We ran transition-state theory on HSE06-D3(BJ)//r2SCAN+rVV10 on the reaction O-H* + MoOF4 → O-MoOF3* + HF on methylated amorphous SiO2 (a model of SiOCH), with 2.8 Si-CH3 and 1.4 OH per nm² (1.45 nm² cell, gas at 10 Pa) (remark: r2SCAN+rVV10 missed its lab check on sticking probabilities; one patch of a glass that a learned potential made; the slab may have a lower form) and found that its activation energy of the reaction from the adsorbed state, from the local Arrhenius slope at 250 °C is 0.71 eV, its log10 of the first-order rate constant for reaction of the adsorbed species, in s⁻¹, at 250 °C is 5.5, its log10(k<sub>rev</sub>/s⁻¹) at 250 °C is 8.0 and its decadic logarithm of the reaction probability per incident molecule at 250 °C is -4.2.
We ran transition-state theory on r2SCAN+rVV10 on the reaction O-H* + MoO2Br2 → O-MoO2Br* + HBr on beta-Si<sub>3</sub>N<sub>4</sub> (0001) with 6.0 OH and 6.0 NH groups per nm² (1.50 nm² slab cell, gas phase at 10 Pa) (remark: this method missed its lab check on sticking probabilities; the slab has a lower form) and found that its activation energy of the reaction from the adsorbed state, from the local Arrhenius slope at 250 °C is 0.90 eV, its log10(ν / s⁻¹) of the reaction out of the adsorbed state at 250 °C is 13.6, its log10 of the first-order rate constant for reaction of the adsorbed species, in s⁻¹, at 250 °C is 4.9, its log10(k<sub>rev</sub>/s⁻¹) at 250 °C is 9.3 and its decadic logarithm of the reaction probability per incident molecule at 250 °C is -5.9.
When the reaction O-H* + HfCl4 → O-HfCl3* + HCl at a full inhibitor layer of 3-hexyne (bound by hexyne + H* → C6H11*; 2.7 per nm²) on amorphous TiO2 with 4.1 OH per nm² (1.46 nm² cell, gas at 10 Pa) is calculated with transition-state theory on rev-vdW-DF2//r2SCAN+rVV10 (remark: not checked against measurements; a higher saddle may lie on the way; an unconfirmed saddle; one patch of a glass that a learned potential made; the rate leaves out the wait in a deeper state, so may be far too fast; with estimated vibrations), the activation energy of the reaction from the adsorbed state, from the local Arrhenius slope at 250 °C is 0.81 eV, the log10 of the first-order rate constant for reaction of the adsorbed species, in s⁻¹, at 250 °C is 5.3, the log10(k<sub>rev</sub>/s⁻¹) at 250 °C is 12.7 and the decadic logarithm of the reaction probability per incident molecule at 250 °C is 0.0.
We ran transition-state theory on r2SCAN+rVV10 on the reaction MoCl5 → MoCl4* + Cl* at a full inhibitor layer of 3-hexyne (bound by hexyne → C6H9* + ½ H2; 3.3 per nm²) on bare molybdenum(110) (1.54 nm² slab cell, gas phase at 10 Pa) (remark: not checked against measurements; each molecule is taken to wait as the bound ion; from a constrained structure, not a true saddle; the adsorbed precursor is ionized, so this holds only at about one per cell; the top may be a constrained point on the way into the layer; with estimated vibrations) and found that its activation energy of the reaction from the adsorbed state, from the local Arrhenius slope at 400 °C is 0.50 eV, its log10(ν / s⁻¹) of the reaction out of the adsorbed state at 400 °C is 12.2, its log10 of the first-order rate constant for reaction of the adsorbed species, in s⁻¹, at 400 °C is 8.4 and its log10 of the site-normalised forward rate (s⁻¹) at 400 °C, reverse step neglected is 4.1.
We ran transition-state theory on optB88-vdW//r2SCAN+rVV10 on the reaction Ru(chd)(CO)3 → Ru(chd)(CO)2* + CO* (Ru(chd)(CO)3 = tricarbonyl(1,3-cyclohexadiene)ruthenium) at a full inhibitor layer of bis(dimethylamino)dimethylsilane (bound by SiMe2(NMe2)2 → SiC6H17N2* + ½ H2; 1.9 per nm²), less one molecule per cell, on bare ruthenium(0001) (1.57 nm² slab cell, gas phase at 10 Pa) (remark: not checked against measurements; an unconfirmed saddle; with estimated vibrations) and found that its activation energy of the reaction from the adsorbed state, from the local Arrhenius slope at 250 °C is 0.06 eV, its log10 of the first-order rate constant for reaction of the adsorbed species, in s⁻¹, at 250 °C is 12.5, its log10(k<sub>rev</sub>/s⁻¹) at 250 °C is 9.1 and its log10 of the site-normalised forward rate (s⁻¹) at 250 °C, reverse step neglected is 4.2.
When the reaction O-H* + HfCl4 → O-HfCl3* + HCl at a full inhibitor layer of ethanol (bound by EtOH + OH* → C2H5O* + H2O; 5.4 per nm²), less one molecule per cell, on a-Al<sub>2</sub>O<sub>3</sub> (7.2 OH/nm²) (1.11 nm² slab cell, gas phase at 10 Pa) is calculated with transition-state theory on ωB97M-V//r2SCAN+rVV10 (remark: not checked against measurements; one patch of a glass that a learned potential made; the slab has a lower form; with estimated vibrations), the activation energy of the reaction from the adsorbed state, from the local Arrhenius slope at 250 °C is 0.92 eV, the log10 of the first-order rate constant for reaction of the adsorbed species, in s⁻¹, at 250 °C is 4.3, the log10(k<sub>rev</sub>/s⁻¹) at 250 °C is 12.2 and the decadic logarithm of the reaction probability per incident molecule at 250 °C is 0.0.
We ran transition-state theory on rev-vdW-DF2//r2SCAN+rVV10 on the reaction Ru(chd)(CO)3 → Ru(chd)(CO)2* + CO* (Ru(chd)(CO)3 = tricarbonyl(1,3-cyclohexadiene)ruthenium) at a full inhibitor layer of pyridine (bound by pyridine → C5H4N* + ½ H2; 4.5 per nm²), less one molecule per cell, on bare (100) face of TiN (1.78 nm² slab cell, gas phase at 10 Pa) (remark: not checked against measurements; with estimated vibrations) and found that its activation energy of the reaction from the adsorbed state, from the local Arrhenius slope at 250 °C is 1.58 eV, its log10 of the first-order rate constant for reaction of the adsorbed species, in s⁻¹, at 250 °C is -3.9, its log10(k<sub>rev</sub>/s⁻¹) at 250 °C is 2.8 and its log10 of the site-normalised forward rate (s⁻¹) at 250 °C, reverse step neglected is -15.7.
When the reaction Mo(NMe2)4 → Mo(NMe2)3* + NMe2* (Mo(NMe2)4 = tetrakis(dimethylamido)molybdenum) at a full inhibitor layer of bis(dimethylamino)dimethylsilane (bound by SiMe2(NMe2)2 → SiC4H12N* + C2H6N*; 1.3 per nm²), less one molecule per cell, on bare W(110) (1.48 nm² cell, gas at 10 Pa) is calculated with transition-state theory on optB88-vdW//r2SCAN+rVV10 (remark: not checked against measurements; the inhibitors move aside, over an unknown barrier; with estimated vibrations), the activation energy of the reaction from the adsorbed state, from the local Arrhenius slope at 250 °C is 0.31 eV, the log10 of the first-order rate constant for reaction of the adsorbed species, in s⁻¹, at 250 °C is 10.1, the log10(k<sub>rev</sub>/s⁻¹) at 250 °C is 5.7 and the decadic logarithm of the reaction probability per incident molecule at 250 °C is 0.0.
We ran transition-state theory on r2SCAN+rVV10 on the reaction Hf(OiPr)4 → C12H27HfO4* + H* (by C-H scission; Hf(OiPr)4 = tetraisopropoxohafnium) at a full inhibitor layer of butanethiol (bound by BuSH → C4H9S* + ½ H2; 6.1 per nm²) on bare copper(111) (1.48 nm² slab cell, gas phase at 10 Pa) (remark: not checked against measurements; a surface atom is drawn up, over an unknown barrier; from a constrained structure, not a true saddle; with estimated vibrations) and found that its activation energy of the reaction from the adsorbed state, from the local Arrhenius slope at 250 °C is 3.57 eV, its log10(ν / s⁻¹) of the reaction out of the adsorbed state at 250 °C is 11.9, its log10 of the first-order rate constant for reaction of the adsorbed species, in s⁻¹, at 250 °C is -22.4 and its decadic logarithm of the reaction probability per incident molecule at 250 °C is -36.8.
When the reaction O-H* + Ru(EtCp)2 → O-Ru(EtCp)* + EtCpH (Ru(EtCp)2 = bis(ethylcyclopentadienyl)ruthenium) at a full inhibitor layer of (dimethylamino)trimethylsilane (bound by SiMe3(NMe2) + H* → SiC3H9* + C2H7N; 2.5 per nm²) on a-HfO<sub>2</sub> (6.7 OH/nm²) (1.19 nm² slab cell, gas phase at 10 Pa) is calculated with transition-state theory on rev-vdW-DF2//r2SCAN+rVV10 (remark: not checked against measurements; an unconfirmed saddle; one patch of a glass that a learned potential made; with estimated vibrations), the activation energy of the reaction from the adsorbed state, from the local Arrhenius slope at 250 °C is 3.18 eV, the log10 of the first-order rate constant for reaction of the adsorbed species, in s⁻¹, at 250 °C is -18.1 and the decadic logarithm of the reaction probability per incident molecule at 250 °C is -30.0.